DFT results

According to LDA, Lu-doped wurtzite AlN with Lu on 8.33% of cation sites ((0001)-oriented film at +3% biaxial strain, single Al44Lu4N48 special quasirandom structure) (remark: the same calculation in r2SCAN+rVV10 missed its lab check) has a k_t² of 22.4 %.
At the HSE06 level, Sr and Hf co-doped wurtzite GaN (4.17% and 4.17% of cation sites, respectively) (no applied stress, one SQS realization with cell contents Ga44Sr2Hf2N48) (remark: not checked against measurements) shows a k_t² of 2.6 %.
According to r2SCAN, Ca and Si co-doped wurtzite GaN (8.33% and 8.33% of cation sites, respectively) ((0001)-oriented film at +2% biaxial strain, single Ga40Ca4Si4N48 special quasirandom structure) (remark: not checked against measurements) has a k_t² of 3.5 %.
According to LDA, Ca and Si co-doped wurtzite Al0.75Sc0.25N (2.08% and 2.08% of cation sites, respectively) (no applied stress, one SQS realization with cell contents Al34Sc12SiCaN48) (remark: the same calculation in r2SCAN+rVV10 missed its lab check) has a k_t² of 17.8 %.
According to HSE06, Zn and Ge co-doped wurtzite GaN (4.17% and 4.17% of cation sites, respectively) (no applied stress, one SQS realization with cell contents Ga44Zn2Ge2N48) (remark: not checked against measurements) has a k_t² of 1.6 %.
According to LDA, La-doped wurtzite Al0.67Sc0.33N with La on 16.7% of cation sites ((0001)-oriented film at -3% biaxial strain, single Al24Sc16La8N48 special quasirandom structure) (remark: the same calculation in r2SCAN+rVV10 missed its lab check) has a k_t² of 8.2 %.